First-principles data

α-cristobalite SiO2(101) surface with 4.9 single silanol groups per nm², band of the Ga-O stretch of O bonded to Ga and Hf (the higher in wavenumber of 2 such; one mode per cell) at the reacting site after the step Hf-O-H* + GaMe3 → Hf-O-GaMe2* + CH4 (earlier: HfCl4 binds at O-H and loses Cl as HCl, then H2O replaces the grafted group's Cl with OH, releasing HCl (three times)), 1.6 nm² supercell by rev-vdW-DF2 (remark: the product may have lower forms) → average interatomic distance in the bonds that stretch 1.938 angstrom